With r2SCAN+rVV10, we obtain for Ir/Al(110) (single adatom) (remark: the adatom is metastable, as it's lower once it enters or rearranges the surface) a minimum adatom–Al distance in the ground-state adsorption geometry of 2.32 angstrom, a vertical distance above the outermost atom of the clean surface, at the minimum-energy site of 0.52 angstrom and an adatom local spin magnetic moment, magnitude, by Hirshfeld analysis at the energetically most favorable site of 0.00 Bohr magnetons.